Simulation summary

YMnIr2Al [I-4m2, No. 119] was studied in r2SCAN+SOC (remark: not the ground state), where its near-Fermi-level density of states (DOS, window half-width ≈ 0.2 eV) equals 0.517 states/eV per atom, its maximum spin magnetic moment on a single atom equals 3.640 μB and its largest absolute orbital contribution to an atom's magnetic moment equals 0.049 μB.

Within DFT (PBEsol), Zn2InAl2 [I4/mmm, No. 139] is found to have a near-Fermi-level density of states (DOS, window half-width ≈ 0.2 eV) of 0.264 states/eV per atom, an orientationally averaged unscreened plasma frequency of 8.090 eV, an ab-plane unscreened plasma frequency of 9.070 eV, a Drude plasma frequency for light polarized along c of 5.638 eV, an orientationally averaged ρλ figure of merit of 10.33 10⁻¹⁶ Ω m² and an in-plane ρ0 × λ (⊥ c) of 8.342 10⁻¹⁶ Ω m².

Within r2SCAN meta-GGA, Nb4Mo [I4/m, No. 87] (biaxially strained by +1% in the (001) plane) is found to have a near-Fermi-level density of states (DOS, window half-width ≈ 0.2 eV) of 1.079 states/eV per atom, an elastic strain energy of 2.443 meV/atom and a ⟨σ∥⟩ (tension positive) of 2.593 GPa.

Within r2SCAN+SOC, Ti2ZrZn3 [P4/mmm, No. 123] (lattice parameters set to Ti2NbZn3 values) is found to have a near-Fermi-level density of states (DOS, window half-width ≈ 0.2 eV) of 0.859 states/eV per atom.

Within DFT-LDA, Ga2At3 [I4_1/amd, No. 141] (biaxially strained by +0.75% in the (110) plane) (remark: doubtful) is found to have a near-Fermi-level density of states (DOS, window half-width ≈ 0.2 eV) of 0.143 states/eV per atom.

Hf2PdSb3 [P-4m2, No. 115] was studied in r2SCAN meta-GGA, where its near-Fermi-level density of states (DOS, window half-width ≈ 0.2 eV) equals 0.480 states/eV per atom, its orientationally averaged unscreened plasma frequency equals 3.959 eV, its ab-plane unscreened plasma frequency equals 4.731 eV, its orientationally averaged ρλ figure of merit equals 20.40 10⁻¹⁶ Ω m² and its in-plane ρ0 × λ (⊥ c) equals 14.93 10⁻¹⁶ Ω m².

Ir2CoGa [P4/mmm, No. 123] was studied in DFT (PBEsol) (remark: not the ground state), where its near-Fermi-level density of states (DOS, window half-width ≈ 0.2 eV) equals 1.305 states/eV per atom, its Fermi velocity averaged over the Fermi surface equals 2.349 10⁵ m/s, its spin polarization near EF equals -38.51 %, its elastic modulus C11 equals 436.1 GPa, its elastic modulus C12 equals 107.0 GPa and its elastic modulus C13 equals 216.6 GPa.

Within DFT (PBEsol), CuGeTe [Pmn2_1, No. 31] is found to have a near-Fermi-level density of states (DOS, window half-width ≈ 0.2 eV) of 0.469 states/eV per atom, an orientationally averaged unscreened plasma frequency of 5.050 eV and an orientationally averaged ρλ figure of merit of 12.83 10⁻¹⁶ Ω m².

C49 zirconium disilicide was studied in DFT-LDA, where its near-Fermi-level density of states (DOS, window half-width ≈ 0.2 eV) equals 0.223 states/eV per atom.

Lu4Ir2AgAuC2 [I4/mmm, No. 139] was studied in r2SCAN+SOC, where its near-Fermi-level density of states (DOS, window half-width ≈ 0.2 eV) equals 0.247 states/eV per atom.

MoAs2 [C2/m] (+6.75% shear strain between [001] and [010]) was studied in vdW-DF3-opt1, where its near-Fermi-level density of states (DOS, window half-width ≈ 0.2 eV) equals 0.354 states/eV per atom, its elastic strain energy equals 17.42 meV/atom and its tangential stress equals 4.824 GPa.

CaFeMnGe2 [I-4m2, No. 119] was studied in r2SCAN meta-GGA, where its near-Fermi-level density of states (DOS, window half-width ≈ 0.2 eV) equals 0.629 states/eV per atom, its spin polarization near EF equals -19.04 % and its maximum spin magnetic moment on a single atom equals 3.519 μB.

La2IrGaSb [P4/mmm, No. 123] was studied in r2SCAN+rVV10, where its near-Fermi-level density of states (DOS, window half-width ≈ 0.2 eV) equals 0.454 states/eV per atom.

Within HISS+SOC, TiIrGe [P-6m2, No. 187] is found to have a near-Fermi-level density of states (DOS, window half-width ≈ 0.2 eV) of 0.486 states/eV per atom and a Fermi velocity averaged over the Fermi surface of 5.600 10⁵ m/s.

titanium [P6/mmm, No. 191] (+2.4% uniaxial deformation along [1-100], cell otherwise fixed) was studied in AM05 (remark: doubtful: the average over energy may be far from the value at the Fermi level itself, and can even change the other way), where its near-Fermi-level density of states (DOS, window half-width ≈ 0.2 eV) equals 1.022 states/eV per atom.

Within r2SCAN meta-GGA, TaZr2TiN2 [Amm2, No. 38] is found to have a near-Fermi-level density of states (DOS, window half-width ≈ 0.2 eV) of 0.427 states/eV per atom, an orientationally averaged unscreened plasma frequency of 3.627 eV and an orientationally averaged ρλ figure of merit of 16.51 10⁻¹⁶ Ω m².

Within v2-sregTM, Cu3SbS4 [P-43m] is found to have a near-Fermi-level density of states (DOS, window half-width ≈ 0.2 eV) of 0.247 states/eV per atom.

SnMoTe4 [P-6m2] (on the lattice of TiMoTe4) was studied in rVV10, where its near-Fermi-level density of states (DOS, window half-width ≈ 0.2 eV) equals 0.428 states/eV per atom.

CuPd2In3 [P-3m1, No. 164] was studied in HSE06 hybrid DFT, where its near-Fermi-level density of states (DOS, window half-width ≈ 0.2 eV) equals 0.209 states/eV per atom.

Within DFT (PBEsol), ZrTi3Cu4 [P4mm, No. 99] (lattice parameters set to ZrTi3Au4 values) is found to have a near-Fermi-level density of states (DOS, window half-width ≈ 0.2 eV) of 0.717 states/eV per atom.

TiVAlN [P-6m2, No. 187] (lattice parameters set to TiTaAlN values) was studied in MS-B86bl, where its near-Fermi-level density of states (DOS, window half-width ≈ 0.2 eV) equals 0.705 states/eV per atom.

ErFe2Si2 [I4/mmm, No. 139] (biaxially strained by -1% in the (001) plane) was studied in WC (remark: doubtful), where its near-Fermi-level density of states (DOS, window half-width ≈ 0.2 eV) equals 4.124 states/eV per atom.

HfMoB4 [Immm, No. 71] was studied in r2SCAN+D3(BJ)-ATM+SOC, where its near-Fermi-level density of states (DOS, window half-width ≈ 0.2 eV) equals 0.248 states/eV per atom.

WGeSi [P-62m, No. 189] was studied in r2SCAN meta-GGA, where its near-Fermi-level density of states (DOS, window half-width ≈ 0.2 eV) equals 0.531 states/eV per atom.